Compound, Case, Functional, Remark, Enthalpy at 298 K relative to the separated reactants [kJ/mol]
MoOCl4···Si(CH3)(OSiH3)3 reactant complex on the gas-phase pathway to MoO(CH3)Cl3 + SiCl(OSiH3)3, singlet; second reactant: a molecular model of a methyl; surface modeled: a low-k organosilicate, PW6B95-D3(BJ)//ωB97X-D3(BJ), not checked against measurements, -46.2
intermediate of the gas-phase ligand exchange Ru(dmpd)2 + Al(CH3)3 → Ru(dmpd)(CH3) + Al(dmpd)(CH3)2, "singlet, with both the old and the new bonds; dmpd: 2,4-dimethylpentadienyl", r²SCAN-D4//ωB97X-D3(BJ), not checked against measurements, -25.0